B2GP-PLYP-D3(BJ)//ωB97X-D3(BJ) predicts that dissociative electron capture by gaseous ReO₂Cl to give ReOCl⁻ and atomic oxygen (remark: not checked against measurements) has a 0 K thermochemical threshold energy of 4.88 eV.
CCSD(T)//ωB97X-D3(BJ) predicts that the gas-phase dissociative electron attachment e⁻ + SiMe2I → SiMeI⁻ + CH3 (remark: not checked against measurements) has a 0 K thermochemical threshold energy of 1.17 eV.